DFT results

Compound, Space group, System, Theory, Remark, Result, experiment
β-TaNO, P21/c, "+2% biaxial strain in the (001) plane, other dimensions held", r2SCAN+D3(BJ)-ATM, -, one-third of the trace of the high-frequency dielectric tensor 7.866; orientationally averaged refractive index in the long-wavelength limit 2.805, -
Cs₂AuAs, Cmcm, P = 8 GPa, DFT (r2SCAN), doubtful, one-third of the trace of the high-frequency dielectric tensor 8.456; orientationally averaged refractive index in the long-wavelength limit 2.908, -
YAuSO, Cm, -, DFT-PBEsol, -, one-third of the trace of the high-frequency dielectric tensor 6.462; orientationally averaged refractive index in the long-wavelength limit 2.542, -
CsRb₂TlCl₄, I4/mmm, -, DFT (r2SCAN), -, one-third of the trace of the high-frequency dielectric tensor 2.649; orientationally averaged refractive index in the long-wavelength limit 1.627; linear birefringence (e-ray index minus o-ray index) -0.008, -
Ca₃SnF₂, Cmcm, under biaxial strain of +1.6% in the (001) plane, DFT-PBEsol, doubtful, one-third of the trace of the high-frequency dielectric tensor 10.86; orientationally averaged refractive index in the long-wavelength limit 3.296, -
SrInAlTe4, P4/nbm, -, DFT-PBEsol, doubtful, one-third of the trace of the high-frequency dielectric tensor 9.315; orientationally averaged refractive index in the long-wavelength limit 3.052, -
Rb₂SeBr₄I₂, C2/m, -, DFT (LDA), -, one-third of the trace of the high-frequency dielectric tensor 5.192; orientationally averaged refractive index in the long-wavelength limit 2.279, -
bismuth trioxide, Fdd2, -, DFT (LDA), -, one-third of the trace of the high-frequency dielectric tensor 5.120; orientationally averaged refractive index in the long-wavelength limit 2.263, "Bi2O3 (monoclinic, P21/c): refractive index = 2.45 (at 589 nm, only one index listed)"
CsZnCdBO3Cl2, R3, -, DFT-PBEsol, -, one-third of the trace of the high-frequency dielectric tensor 2.577; orientationally averaged refractive index in the long-wavelength limit 1.605; linear birefringence (e-ray index minus o-ray index) -0.011, -
Na₂In₃Br₂Cl₃, Cm, -, DFT (r2SCAN), -, one-third of the trace of the high-frequency dielectric tensor 4.231; orientationally averaged refractive index in the long-wavelength limit 2.057, -
InPS3, Immm, -, DFT (r2SCAN), -, one-third of the trace of the high-frequency dielectric tensor 6.167; orientationally averaged refractive index in the long-wavelength limit 2.483, -
KNaLi₂Be₄SbP₃, Cm, -, DFT-PBEsol, doubtful, one-third of the trace of the high-frequency dielectric tensor 8.539; orientationally averaged refractive index in the long-wavelength limit 2.922, -